Compound, Symmetry, Case, Method, Remark, Result
tetragonal Al2RuSc3, P4/mmm, -, optB86b-vdW, -, density of states within about 0.4 eV of the Fermi level 0.409 states/eV per atom
Co2Ge, P4/nmm, "(001) surface, 5.8 Å film", rev-vdW-DF2, -, work function 4.76 eV
tetragonal Cr2O8SrY, I-4m2, "neutral V_O (site 2 of 2), 36-atom cell, from the pure elements", r2SCAN, doubtful: it includes the strain energy of another functional's geometry, formation energy 3.71 eV
orthorhombic AlAsGaN, Pmn21, "(100) surface plane, 6.9 Å film", HISS, -, electron affinity 3.39 eV
cubic MnSb2 (manganese diantimonide), Pa-3, "(001) surface plane, 6.5 Å film", HSE06, -, net magnetic moment 1.05 μB/atom
monoclinic AsAuO3, C2/m, "(100) surface plane, 9.7 Å film", PBEsol, -, work function 5.70 eV
tetragonal FHK2, P4/mmm, "Ba_K (next to 4 F and 2 H), 1 in 16", PBEsol, "doubtful: the moment doesn't fit the electron count, so bands are partly filled on this k-mesh", net spin moment of the cell 0.704 μB; largest spin moment on one atom 0.078 μB
rhombohedral CHf8N4, R-3m, "O_N (site 2 of 2), 1 in 8", SevenNet-0 (machine-learned potential), -, substitution energy -0.93 eV
tetragonal NiRu4Zr5, P4/mmm, "(110) surface plane, 9.1 Å film", HSE06, -, work function 4.20 eV
orthorhombic MoS3SeV, Pmm2, "neutral Se_S (site 3 of 3), 24-atom cell, from the pure elements", r2SCAN, doubtful: it includes the strain energy of another functional's geometry, formation energy 0.44 eV
monoclinic MgS5Se3Zn7, Cm, "As_S (site 3 of 5), 1 in 10", r2SCAN, -, computed gap between filled and empty levels 0.000 eV
orthorhombic Mg2SSe2Zn, Cmc21, -, TM, -, computed band gap 2.67 eV
cubic AlCoRhZn, F-43m, "neutral V_Al, 32-atom cell", r2SCAN, -, mean outward shift of the defect site's first shell of neighbours -0.068 Å; largest shift of a host atom 0.102 Å
orthorhombic AuPt3, Pmmm, "neutral V_Pt (next to 2 Au and 10 Pt), 32-atom cell", HSEsol, -, density of states within about 0.4 eV of the Fermi level 0.827 states/eV per atom
tetragonal CoCuNi2, P4/mmm, "(110) surface plane, 7.0 Å film", PBEsol, -, net magnetic moment 0.74 μB/atom
hexagonal WSeS (tungsten sulfoselenide), P-6m2, "P_S, 1 in 8", r²SCAN+rVV10, -, substitution energy 1.71 eV
cubic Ni3Si (trinickel silicide), Pm-3m, "(311) surface plane, 6.3 Å film", PBEsol, -, surface energy 2.63 J/m2
orthorhombic CuIr3La4, Pmm2, "neutral V_La (next to 4 Cu and 3 Ir), 32-atom cell", PBEsol, -, density of states within about 0.4 eV of the Fermi level 0.522 states/eV per atom
TaRh2, -, "(001) film, about 12 Å thick", mBEEF, -, work function 4.08 eV
tetragonal Ag2Ca3, P4/mbm, "(101) surface plane, 11.4 Å film", PBEsol, -, work function 2.97 eV
trigonal MoP (molybdenum phosphide), P3m1, "Pb_Mo, 1 in 18", HSE06, -, density of states within about 0.4 eV of the Fermi level 0.332 states/eV per atom
HfZn4Zr, -, "(100) slab, about 8 Å thick ({11-20} on the underlying hexagonal axes), with Li for the outermost Zn", r2SCAN, -, work function 4.02 eV
Pt6SiGe, I-42m, -, PBEsol, -, energy of mixing from Pt3Ge and Pt3Si in the I4/mcm structure 2.468 meV/atom
tetragonal Co6IrTa, P4/mmm, "In_Ir, 1 in 4", r2SCAN, -, density of states within about 0.4 eV of the Fermi level 0.860 states/eV per atom; spin polarisation near the Fermi level -54.35 %; net spin moment of the cell 32.57 μB; largest spin moment on one atom 1.769 μB
triclinic Au5In6Sb4, P1, "neutral In_Au (site 4 of 5), 30-atom cell, from the pure elements", HSE06, doubtful: it includes the strain energy of another functional's geometry, formation energy 0.71 eV
tetragonal AuSr2, I4/mcm, "Zn_Au, 1 in 8", LDA, -, density of states within about 0.4 eV of the Fermi level 0.799 states/eV per atom
tetragonal CuMg2Sc2, I4/mmm, "(110) surface plane, 4.6 Å film", r2SCAN, -, density of states within about 0.2 eV of the Fermi level 0.908 states/eV per atom
FeGe2MnY, -, "(100) slab, about 8 Å thick, with Re for the outermost Mn", PBEsol+DMFT, -, largest lasting moment of a d shell in the paramagnet 2.019 μB; largest instantaneous moment of a d shell 2.681 μB
Cs2PbCl6, P-3m1, "(10-10) surface, 6.3 Å film", r2SCAN, -, computed band gap 1.93 eV
hexagonal I7Ta3Te, P63mc, -, LDA, -, computed band gap 0.47 eV
monoclinic As3Ba, C2/m, -, MACE-MPA-0 (machine-learned potential), -, formation energy -0.63 eV/atom
monoclinic BrCl3CsH2Rb, C2, -, r2SCAN, -, transverse speed of sound in a polycrystal 1.372 km/s; elastic Debye temperature 147.7 K